DFT results

1. PtRh2Sc3 (space group P4/mmm), -3% biaxial strain in the (001) plane: PBEsol volume 16.3 Å³/atom
2. Pd9La2Sr (space group R-3m), at 8 GPa: BEEF-vdW density of states within about 0.4 eV of the Fermi level 0.515 states/eV per atom
3. Al12W2NbTi (space group Pmmm), +1.5% uniaxial strain along [100]: PET-OMAD-S (machine-learned potential) energy relative to the unstrained cell 1.326 meV/atom, uniaxial stress, positive in tension 1.801 GPa
4. RuTa (space group P4/mmm), at 4 GPa: HSE06 calculated band gap 0.00 eV
5. C14H12Cl6Si2 (space group P-1), +1% biaxial strain in the (001) plane: HSE06+D3 (remark: doubtful) mean electron effective mass 2.34 m_e
6. LiRb2NF6 (space group Fm-3m): r²SCAN+rVV10 (remark: doubtful) hole mass (harmonic mean over directions) 3.581 m_e
7. double perovskite tricalcium tungstate, +2.4% uniaxial strain along [100]: PBEsol onset of strong absorption (10 per μm) 3.593 eV, reflectance at 589 nm 16.46 %, refractive index at 589 nm 2.365, extinction coefficient at 589 nm 0.000, refractive index at 193 nm 1.977, extinction coefficient at 193 nm 0.313
8. NiTa3 (space group Pm-3n): MACE-MPA-0 (machine-learned potential) formation energy -0.08 eV/atom
9. barium metasilicate (BaSiO3) (space group P212121), at 6 GPa: PBEsol hole mass (harmonic mean over directions) 4.789 m_e
10. CoCuV6 (space group Pm-3): r2SCAN (remark: doubtful: the average over energy may be far from the value at the Fermi level itself, and can even change the other way) density of states within about 0.2 eV of the Fermi level 1.009 states/eV per atom
11. MnMg7O8 (space group P4/mmm), +1% uniaxial strain along [110], other dimensions held: r2SCAN mean distance to the nearest neighbour 2.098 Å, shortest distance from O to its first shell of neighbours 2.046 Å, longest distance from O to its first shell of neighbours 2.189 Å
12. nickel trialuminide (NiAl3) (space group Pmmm): LDA density of states within about 0.2 eV of the Fermi level 0.403 states/eV per atom, mean Fermi velocity 7.370 10⁵ m/s
13. GaRu2V (space group P42/mmc): TPSS (remark: doubtful) density of states within about 0.4 eV of the Fermi level 0.453 states/eV per atom
14. ordered In0.2Ga0.8P0.2As0.8 (space group R3m), at 2 GPa: GFN1-xTB (tight binding) volume 23.2 Å³/atom
15. AlCuTi4 (space group P4/mmm): LAK (remark: doubtful: it includes the strain energy of another functional's geometry) formation energy -0.18 eV/atom
16. ordered Ga0.625Al0.375Se0.625S0.375 (space group P3m1): HSE06+D3 lattice constant a 3.683 Å, lattice constant c 32.64 Å, density 3.986 g/cm³, mean distance to the nearest neighbour 2.402 Å, shortest distance from Ga to its first shell of neighbours 2.357 Å, longest distance from Ga to its first shell of neighbours 2.496 Å